Computed values

Within Boltzmann equation in r2SCAN, Li2Se2 (P63/mmc) (temperature: 300) is found to have a ⟨Γ/ω⟩ (phonon BTE, r2SCAN, 300 K) of 18.29 %.
Within Boltzmann equation in r2SCAN, Ag$_{5}$I$_{4}$Cl (R3m, no. 160) is found to have a ⟨Γ/ω⟩ (phonon BTE, r2SCAN, 300 K) of 30.40 %.
InScSe$_{2}$ (R$\bar{3}$m, no. 166) was studied in Boltzmann equation in r2SCAN+rVV10, where its ⟨Γ/ω⟩ (phonon BTE, r2SCAN, 300 K) equals 17.09 %.
InI$_{2}$ (Pnna, no. 52) was studied in Boltzmann equation in r2SCAN+rVV10, where its ⟨Γ/ω⟩ (phonon BTE, r2SCAN, 300 K) equals 9.43 %.
Within Boltzmann equation in r2SCAN+rVV10, LiI (P6$_{3}$mc, no. 186) is found to have a ⟨Γ/ω⟩ (phonon BTE, r2SCAN, 300 K) of 4.61 %.
AsSe$_{2}$ (C2, no. 5) was studied in Boltzmann equation in r2SCAN+rVV10 (remark: relaxed again to a volume 8% smaller than its try's), where its ⟨Γ/ω⟩ (phonon BTE, r2SCAN, 300 K) equals 2.27 %.
Within Boltzmann equation in r2SCAN+rVV10, BiN$_{9}$ (P$\bar{1}$, no. 2) is found to have a ⟨Γ/ω⟩ (phonon BTE, r2SCAN, 300 K) of 17.94 %.
Suzuki phase CdNa$_{6}$Cl$_{8}$ was studied in Boltzmann equation in r2SCAN, where its ⟨Γ/ω⟩ (phonon BTE, r2SCAN, 300 K) equals 4.57 %.
GaLaTe$_{2}$ (R$\bar{3}$m, no. 166) (temperature: 300) was studied in Boltzmann equation in r2SCAN, where its ⟨Γ/ω⟩ (phonon BTE, r2SCAN, 300 K) equals 12.64 %.
Pb3Zn3(TeO6)(PO4)2 (P321) was studied in Boltzmann equation in r2SCAN, where its ⟨Γ/ω⟩ (phonon BTE, r2SCAN, 300 K) equals 11.17 %.
Mo$_{2}$Zn$_{3}$O$_{9}$ (P2$_{1}$/m, no. 11) was studied in Boltzmann equation in r2SCAN, where its ⟨Γ/ω⟩ (phonon BTE, r2SCAN, 300 K) equals 9.46 %.
Gd2Cu2As3O (P21/m) (temperature: 300) was studied in Boltzmann equation in r2SCAN, where its ⟨Γ/ω⟩ (phonon BTE, r2SCAN, 300 K) equals 2.38 % and its fractional contribution of intermode tunnelling to κ$_{ph}$ at room temperature from the phonon Boltzmann equation in r2SCAN equals 4.21 %.
WK$_{2}$Se$_{4}$ (Pnma, no. 62) was studied in Boltzmann equation in r2SCAN+rVV10, where its ⟨Γ/ω⟩ (phonon BTE, r2SCAN, 300 K) equals 16.28 %.
Within Boltzmann equation in r2SCAN, Rb2Sn2O3 (R-3m) is found to have a ⟨Γ/ω⟩ (phonon BTE, r2SCAN, 300 K) of 12.64 %.
PmCuOSe (P4/nmm) was studied in Boltzmann equation in r2SCAN, where its ⟨Γ/ω⟩ (phonon BTE, r2SCAN, 300 K) equals 20.34 %.
Within Boltzmann equation in r2SCAN+rVV10, Sn$_{2}$Te$_{5}$ (C2/m, no. 12) is found to have a ⟨Γ/ω⟩ (phonon BTE, r2SCAN, 300 K) of 3.98 %.